Computed values

With RPBE, we obtain for the (100) face of rocksalt terbium monotelluride an adsorption energy of whole NH3 in RPBE of -0.58 eV.